DFT results

## Cd3 Hg1 S1 Te3 [P3m1, No. 156]
DFT-PBE results
remark: doubtful: it includes the strain energy of another functional's geometry
ΔEf: -0.48 eV/atom

## C4 Nb1 V3 [Pm-3m, No. 221]
DFT-PBE results
ΔEf: -0.47 eV/atom

## Cd1 F1 P1 Pb1 [P4/nmm, No. 129]
r2SCAN+rVV10+SOC results
ΔEf: -0.88 eV/atom

## As1 Au1 Cu1 [P4/nmm, No. 129]
DFT-PBE results
remark: doubtful: it includes the strain energy of another functional's geometry
ΔEf: 0.18 eV/atom

## Al1 N4 Sc1 Y2 [R3m, No. 160]
DFT-PBE results
remark: doubtful: it includes the strain energy of another functional's geometry
ΔEf: -1.54 eV/atom

## CsFeTe2O6 [P63mc]
PBE+U results
ΔEf: -1.67 eV/atom

## rutile-type SiO2
DFT-r2SCAN results
remark: doubtful: it includes the strain energy of another functional's geometry
ΔEf: -2.91 eV/atom
experiment: formation enthalpy -874.4 kJ/mol (stishovite, 298 K)

## Mg2 O6 Si1 Sn1 [R3, No. 146]
DFT-r2SCAN results
ΔEf: -2.60 eV/atom